When rhombohedral Ga$_{5}$N$_{2}$As$_{3}$ (R3m) (at 6 GPa) is calculated with DFT-PBEsol, the softest optical mode frequency at q = 0 (negative if unstable) is 39.34 cm⁻¹.
When orthorhombic CaScNi$_{2}$Al$_{4}$ (Amm2) is calculated with DFT-HSE06 (remark: doubtful: it includes the strain energy of another functional's geometry), the formation energy from the elements is -0.57 eV/atom.
When tetragonal Hf$_{2}$Ga (I4/mmm) is calculated with DFT-PBEsol, the incompressibility is 124 GPa.
When cubic LiCu$_{2}$Ge (Fm$\bar{3}$m) is calculated with DFT-HSE06, the theoretical E$_{g}$ is 0.00 eV.
We ran r2SCAN+D3(BJ) on trigonal Sn$_{3}$SSe$_{3}$Te$_{2}$ (P3m1) (on the lattice of Zr3SSe3Te2) and found that its mean nearest-neighbour distance is 2.732 angstrom and its average nearest-neighbor distance at the 6-coordinate Sn site is 2.756 angstrom.
We ran DFT-HSE06 on cubic TiAuAl (F$\bar{4}$3m) and found that its theoretical E$_{g}$ is 1.06 eV.
When orthorhombic Ti$_{5}$Ag (Cmmm) is calculated with EAM (force field), the mean atomic volume is 18.0 A^3/atom.
We ran vdW-DF-cx on monoclinic Cu$_{2}$ZnSiS$_{2}$Te$_{2}$ (C2) (+1.5% biaxial strain in the (001) plane) and found that its energy relative to the unstrained structure is 2.946 meV per atom and its direction-averaged in-plane stress σ$_{ip}$ (positive for tension) is 1.359 GPa.